First-principles data

[harmonic transition-state theory on RPBE//rev-vdW-DF2] H2O2* dissociation to 2 OH* on Rh(111) (remark: the saddle is mainly another motion than the bond's breaking): log10 of the forward rate constant in s⁻¹ (200 °C) = 11.3, log10 of the forward rate constant in s⁻¹ (300 °C) = 11.5, log10 of the forward rate constant in s⁻¹ (400 °C) = 11.6, log10 of the backward rate constant in s⁻¹ (300 °C, per site at unit coverages) = -8.2, log10 of the reaction probability per collision from the gas (300 °C) = -3.6
[PBEsol on rescaled r2SCAN geometries] CoSi2 [Fm-3m], free-standing 0.62 nm diameter [110] nanowire, 9 atoms per repeat, as Co3Si6 (remark: this method missed its lab check on elements' work functions): work function = 4.59 eV
[GGA-PBEsol] A-type La2O3, La-vacancy-assisted migration of La-site B, path: the lowest for long-range travel within one plane, charge -3 (remark: a rival form or path lies close; not checked against measurements): migration volume (positive if pressure raises the barrier) = -2.4 Å³, slope of the migration barrier with tensile biaxial strain in the (001) plane = 230 meV/%, slope of the migration barrier with tensile strain under uniaxial stress along [100] (minimum over orientations) = 29 meV/%, slope of the migration barrier with tensile strain under uniaxial stress along [100] (maximum over orientations) = 65 meV/%
[PBEsol on r2SCAN geometries] amorphous W2C with one added Ir atom, optimized from starting points in the largest free-volume pockets, avg. over sites (remark: the same calculation in r2SCAN missed its lab check; a learned potential made the glass; the glass settled further at some sites; other atoms move most in some hops; single hops understate the barrier to diffusion): barrier of the easiest single hop = 1.95 eV, solution energy at the easiest hop's saddle (against bulk Ir) = 2.36 eV
[HSE] cubic Y2O3 [Ia-3], interstitial Ag, with the pure elements as reservoirs (remark: a lower state may be missing; the guest may have taken a host atom's site; not checked against measurements): formation energy with Fermi level at valence band top (charge -1) = 9.43 eV
[r²SCAN] amorphous oxide with a metal composition of In:Ga:Zn = 2:1:1, In atom (bonded to 6 O; 3.92 Å from the defect) at an O vacancy holding one H (charge -1; as H on metal; the missing O was bonded to 3 In and 1 Zn; nearest metals In at 2.0 Å, In at 2.1 Å, Zn at 2.3 Å, In at 2.5 Å and Zn at 3.3 Å) (remark: not checked against measurements; a learned potential made the glass; it may ionize in a larger cell; metals trap two of the electrons, and in HSE06 such forms are almost never as stable as charge +1; includes a lasting rearrangement of the glass; without the cell's charged background, about 0.2 eV higher per unit of positive charge; with the core hole its sign may differ): initial-state In 1s binding-energy shift (relative to its element's mean in the defect-free film) = 0.05 eV, initial-state In 1s binding-energy shift (relative to the same atom without the defect) = 0.22 eV
[r2SCAN+rVV10//rev-vdW-DF2] reaction MoH2Cp2* + H* → MoHCp2* + H2* on Mo(110) (remark: the same calculation in rev-vdW-DF2 missed its lab check; only an estimate, as no saddle converged): activation barrier from the separately adsorbed reactants = 1.78 eV
[r2SCAN with semicore states] amorphous oxide with a metal composition of In:Ga:Zn = 1:1:2, In atom (bonded to 5 O at 2.10 to 2.25 Å), quenched sample no. 1, free of defects (remark: such values missed their lab check, which had only other elements; a learned potential made the glass; the sign means little, as η is near 1): quadrupole coupling C_Q of ¹¹⁵In = 235 MHz
[transition-state theory on ωB97M-V//r2SCAN+rVV10] hydroxylated monoclinic ZrO2(-111), with 4.5 bridging OH per nm², reaction O-H* + HfCp(NMe2)3 → O-Hf(C5H5)(NMe2)2* + HNMe2 (HfCp(NMe2)3 = (cyclopentadienyl)tris(dimethylamido)hafnium), 1.33 nm² cell, gas at 10 Pa (remark: r2SCAN+rVV10 missed its lab check on sticking probabilities; a lower, reacted state exists; includes a rearrangement of the surface): log10 of the net rate per site in s⁻¹, ignoring competing reactions (150 °C) = 4.1, log10 of the net rate per site in s⁻¹, ignoring competing reactions (250 °C) = 4.1, log10 of the net rate per site in s⁻¹, ignoring competing reactions (350 °C) = 4.0, log10 of the net rate per site in s⁻¹, ignoring competing reactions (450 °C) = 3.3
[optB88-vdW//rev-vdW-DF2] CH3CH(CH3)NC(CH3)(O)NCH(CH3)CH3* → CH3CH(CH3)NC(CH3)(O)NC(CH3)CH3* + H* on Co(0001) (remark: the same calculation in rev-vdW-DF2 missed its lab check): activation barrier from the adsorbed reactant = 0.53 eV
[scalar-relativistic LDA] isolated He⁰–Ta⁰ atom pair, lowest electronic state found, relative to the separated-atom limit (remark: not checked against measurements; lacks spin-orbit coupling, which matters here): interaction energy (1.2 Å apart) = 7.511 eV, interaction energy (1.3 Å apart) = 4.460 eV, interaction energy (1.4 Å apart) = 2.587 eV, interaction energy (1.5 Å apart) = 1.473 eV, interaction energy (1.6 Å apart) = 0.835 eV, interaction energy (1.8 Å apart) = 0.307 eV
[transition-state theory on HSE06-D3(BJ)//r2SCAN+rVV10 with a ωB97M-V cluster correction] Si0.5Ge0.5(100)-(2×1), with one H on each dimer atom, etch step H2O2(g) → H2O (near the surface, with no covalent bond to it) + O (on the site's neighbour Si and a further Ge), with the surface's Si-Ge parted (the first reaction of H2O2 near the Si-Si back bond of (*Ge)(*GeH)(*Si)SiH), at a site with one Si that starts bonded to Si at 2.36, Si at 2.36, Si at 2.39 and Ge at 2.41 Å, 1.22 nm² cell (remark: r2SCAN+rVV10 missed its lab check on barriers; another bond may react more easily; one random arrangement of the alloy): log10 of the rate of crossing the barrier in s⁻¹ (from the gas at 1 Torr, per free site, 25 °C) = -14.9, log10 of the rate of crossing the barrier in s⁻¹ (from the gas at 1 Torr, per free site, 250 °C) = -7.3, log10 of the rate of crossing the barrier in s⁻¹ (from the gas at 1 Torr, per free site, 600 °C) = -3.0, log10 of the rate constant of crossing the barrier in s⁻¹ (from the adsorbed state, 25 °C) = -9.1, log10 of the rate constant of crossing the barrier in s⁻¹ (from the adsorbed state, 250 °C) = 0.2, log10 of the rate constant of crossing the barrier in s⁻¹ (from the adsorbed state, 600 °C) = 5.2
[HSE06 + Boltzmann transport with a constant relaxation time] YNiSi [Pnma], r2SCAN structure, axes b < a < c (remark: the same calculation in r2SCAN missed its lab check on Hall coefficients for a constant mean free path; so anisotropic that a polycrystal's value can lie far from the mean): ordinary weak-field Hall coefficient at 295 K (negative if electron-like) (field along a) = 5.71 ×10⁻¹⁰ m³/C, ordinary weak-field Hall coefficient at 295 K (negative if electron-like) (field along b) = -0.969 ×10⁻¹⁰ m³/C, ordinary weak-field Hall coefficient at 295 K (negative if electron-like) (field along c) = 3.33 ×10⁻¹⁰ m³/C, ordinary weak-field Hall coefficient at 295 K (negative if electron-like) (averaged over directions) = 2.69 ×10⁻¹⁰ m³/C
[B2GP-PLYP-D3(BJ)//ωB97X-D3(BJ)] F⁺ fragment ion production via e⁻ + MoF2Cl3 → MoFCl3 + F⁺ + 2e⁻ in the gas phase (remark: not checked against measurements): thermochemical threshold energy at 0 K = 20.92 eV
[HSE06 on r2SCAN geometries] non-crystalline In-Ga oxide of metal composition In:Ga = 3:1, In atom (bonded to 5 O at 2.05 to 2.23 Å), quenched sample no. 2, free of defects (remark: such values missed their lab check, which had only other elements; a learned potential made the glass): quadrupole coupling C_Q of ¹¹⁵In = 192 MHz
[optB88-vdW on rev-vdW-DF2 geometries] bare Au(111), ordered monolayer of the alkyne C10H18 (R-C≡CH → RCC* + ½ H2, R = octyl) (remark: not checked against measurements; without the herringbone reconstruction; a small difference, which magnifies errors): reaction energy per added molecule (on going from 3.92 to 4.58 per nm², negative if favourable) = -0.8 eV, reaction energy per added molecule (on going from 4.58 to 5.49 per nm², negative if favourable) = -0.5 eV
[scalar-relativistic PBE0] isolated Ge⁰–In⁰ atom pair, lowest state found, impact parameter b = 0, vs. Ecm (remark: not checked against measurements): distance of closest approach (at 1 eV) = 1.973 Å, distance of closest approach (at 3 eV) = 1.848 Å, distance of closest approach (at 10 eV) = 1.630 Å, distance of closest approach (at 30 eV) = 1.387 Å, distance of closest approach (at 100 eV) = 1.119 Å, distance of closest approach (at 300 eV) = 0.889 Å
[r2SCAN ΔSCF on r2SCAN+rVV10 geometries] (OH + H)/Si(100)-(2×1) (one pair per dimer, all OH on one side of the row), N atom (in C2H6N; bonded to 2 C, and to Si of the surface) of reacted Sn(NMe2)4 (split into C6H19N3Sn (with H from the slab, on Si) and C2H6N (on Si)), surface coverage 0.85 nm⁻² (remark: not checked against measurements; other products may be lower): core-level N 1s binding-energy shift (relative to N bonded to 2 C and Sn in gaseous Sn(NMe2)4) = -0.42 eV, initial-state part of the N 1s shift (relative to N bonded to 2 C and Sn in gaseous Sn(NMe2)4) = 0.78 eV, final-state (screening) part of the N 1s shift (relative to N bonded to 2 C and Sn in gaseous Sn(NMe2)4) = -1.20 eV
[GGA-PBEsol] ferroelectric orthorhombic (Pca2_1) ZrO2 with 1.56% uncompensated oxygen vacancies (per O site), (111)-oriented layer strained +2% along both in-plane axes, Zr32O63 cell (remark: not checked against measurements): mean static permittivity (at fixed strain) = 29.1, static permittivity normal to the film (at fixed strain) = 27.9, mean optical permittivity = 5.79, static permittivity along the long axis a (at fixed strain) = 24.0, static permittivity along b (at fixed strain) = 31.8, static permittivity along the polar axis c (at fixed strain) = 31.6
[r2SCAN+rVV10] SiO2 (amorphous, ordinary density, from bond switching), one CO molecule, at one cell's bottleneck, in a ring of 10 Si and 10 O atoms, centred 2.5 Å from the nearest atom of the undisturbed glass, closest contact O to O 2.68 Å, at the transition state (remark: the glass is a bond-switching model): Bader charge of the molecule = -0.02 e, bond length in the molecule = 1.138 Å, largest displacement of an atom of the glass = 0.19 Å, strain energy of the glass = 0.12 eV
[r²SCAN] amorphous InGaZnO4, H atom (of a hydroxyl; nearest O at 0.983 and 1.78 Å; its O has Ga at 1.88 Å (which has 4 O), Zn at 2.27 Å (5 O)) at interstitial H (charge -1; as a hydroxyl; nearest metals Zn at 2.2 Å, Ga at 2.4 Å, Ga at 2.6 Å, In at 2.7 Å and Ga at 3.1 Å) (remark: such values missed their lab check, which had only other elements; a learned potential made the glass; the structure isn't a minimum in HSE06; metals trap two of the electrons, and in HSE06 such forms are almost never as stable as charge +1; includes a lasting rearrangement of the glass): quadrupole coupling C_Q of ²H = 0.239 MHz, field-gradient asymmetry η = 0.10
[r2SCAN+rVV10] phosphosilicate glass with one P to eight Si (modelled as Si32P4O74), reaction P-O + HCl → P-Cl + H-O of one molecule with one P-O bond, at one 1.57 Å bond picked as typical, with the attacked P bonded to 4 O, and the leaving O to 1 P and 1 Si at an angle of 134° to the bond (remark: this method missed its lab check on reaction energies; the glass is a bond-switching model): free energy of reaction (each gas at 1 bar, 25 °C) = 0.99 eV, free energy of reaction (each gas at 1 bar, 400 °C) = 1.54 eV, free energy of reaction (each gas at 1 bar, 900 °C) = 2.24 eV
[r2SCAN+rVV10] aniline adsorbed on TiN(111), with a full layer of O in the places of the next N, intact molecule, surface coverage 1.08 nm^-2 (remark: an idealized termination; a bond of the surface opens): deformation energy of the surface = 1.70 eV, deformation energy of the adsorbate = 0.11 eV, interaction energy of the deformed adsorbate and surface = -2.73 eV, nonlocal dispersion term of the adsorption energy = -0.41 eV
[RPBE//rev-vdW-DF2] reaction Ru(dmpd)2* → Ru(CH3C(CH2)CHC(CH2)CH2)(dmpd)* + H* on Ru(10-15), dmpd: 2,4-dimethylpentadienyl (remark: this method puts whole depositions too far uphill): reaction energy (each species adsorbed separately) = -1.59 eV